Computed values

With DFT-PBEsol, we obtain for ordered CsMgBr1.5I1.5 (P-6m2) a volume per atom of 36.7 Å³/atom.
With HSE06@PBE, we obtain for CaMgF4 (P4/mmm) a calculated largest spacing between adjacent energy levels near the Fermi level of 8.338 eV and a calculated energy separation between the highest filled and lowest empty states of 8.338 eV.